With DFT (PBEsol), we obtain for the band of the O-H stretch of weakly hydrogen-bonded OH bonded to Si (one mode per cell) at the reacting site before the step Al-O-H* + Hf(NMe2)4 → Al-O-Hf(NMe2)3* + HNMe2 (earlier: AlMe3 monomer binds at O-H and loses Me as CH4, then H2O replaces the grafted group's Me with OH, releasing CH4 (twice)) on α-cristobalite SiO2(101) with a single-silanol density of 4.9 nm⁻² (1.6 nm² cell) (remark: not checked against measurements) an infrared intensity (per cell, field normal to the surface) of 77 km/mol. With r²SCAN+rVV10, we obtain for the band of the C-C stretch of CH bonded to two C and Ru (mixed with the bend of CH bonded to two C and two Ru; the 2nd highest in wavenumber of 4 such; one mode per cell) at the reacting site after the step RuCp2 → C10H9Ru* + H* (RuCp2 dissociates at a C-H bond of a ring) on bare (0001)-oriented Ru (1.0 nm² cell) (remark: not checked against measurements; the product may have lower forms) an infrared intensity (per cell, field normal to the surface) of 1.2 km/mol. With r²SCAN+rVV10, we obtain for the band of the bend of OH bonded to Ga and In (the highest in wavenumber of 3 such; one mode per cell) at the reacting site after the step O-H* + O-SiH2(NEt2)* → (O)2SiH2* + HNEt2 (earlier: SiH2(NEt2)2 binds at O-H and loses NEt2 as HNEt2) on amorphous InGaZnO4 surface with 6.9 OH groups per nm² (1.2 nm² cell) (remark: not checked against measurements; one small patch, and a learned potential made the glass; the product may have lower forms) an infrared intensity (per cell, field normal to the surface) of 8.0 km/mol. With rev-vdW-DF2, we obtain for the band of the rock of CH3 bonded to C (mixed with the rock of CH3 bonded to N; the highest in wavenumber of 3 such; 2 modes per cell) at the reacting site after the step O-H* + Hf(NEtMe)4 → O-Hf(NEtMe)3* + HNEtMe on Si(100)-(2×1):H,OH (one of each per dimer, OH at the same end of every dimer in a row) (1.2 nm² cell) (remark: not checked against measurements; the product may have lower forms) an infrared intensity (per cell, field normal to the surface) of 6.3 km/mol. Calculations on the band of the antisymmetric N-H stretch of weakly hydrogen-bonded NH2 bonded to Hf and Si (the lower in wavenumber of 2 such; one mode per cell) at the reacting site before the step N-HfCl(NH2)2* + NH3 → N-Hf(NH2)3* + HCl (earlier: HfCl4 binds at N-H and loses Cl as HCl, then NH3 replaces the grafted group's Cl with NH2, releasing HCl (twice)) on β-Si3N4(0001) with 6.0 NH2/nm² and 6.0 NH/nm² (1.5 nm² cell) with r²SCAN+rVV10 (remark: not checked against measurements) yield an infrared intensity (per cell, field normal to the surface) of 11 km/mol. With rev-vdW-DF2, we obtain for the band of the torsion of OH bonded to Hf (mixed with the Hf-O stretch of OH bonded to Hf; motion of the slab's own bonds; 3 modes per cell) at the reacting site before the step O-H* + HfI4 → O-HfI3* + HI on hydroxylated monoclinic HfO2(-111) with terminal and bridging OH densities of 2.3 and 2.3 nm⁻² respectively (1.3 nm² cell) (remark: not checked against measurements; less sure, as it couples to atoms that were held) an infrared intensity (per cell, field normal to the surface) of 18 km/mol. Calculations on the band of the symmetric Mo-O stretch of O bonded to C and two Mo (mixed with the skeletal bend at O bonded to C and two Mo; one mode per cell) at the reacting site after the step OMe* → H2C=O* + H* (earlier: OMe is adsorbed alone) on bare (110)-oriented Mo (1.1 nm² cell) with rev-vdW-DF2 (remark: not checked against measurements; the product may have lower forms) yield an infrared intensity (per cell, field normal to the surface) of 4.0 km/mol. With DFT (PBEsol), we obtain for the band of the antisymmetric Si-C stretch of CH3 bonded to Si (mixed with the Al-O stretch of OH bonded to two Al; rock of CH3 bonded to Si; 2 modes per cell) at the reacting site before the step O-SiMe3* + AlMe3 → O-AlMe2* + SiMe4 (earlier: SiMe3(NMe2) binds at O-H and loses NMe2 as HNMe2) on hydroxylated α-Al2O3(0001) (15.3 bridging OH/nm²) (1.4 nm² cell) (remark: not checked against measurements) an infrared intensity (per cell, field normal to the surface) of 32 km/mol.